ZnCu4Rh (space group C2/m) was studied in DFT-r2SCAN, where its R at λ = 450 nm equals 61 %, its R at λ = 550 nm equals 64 %, its R at λ = 633 nm equals 64 % and its R at λ = 650 nm equals 63 %.
Within DFT-r2SCAN, In3Pt7 (space group C2/m) is found to have a R at λ = 450 nm of 58 %, a R at λ = 550 nm of 61 %, a R at λ = 633 nm of 62 % and a R at λ = 650 nm of 62 %.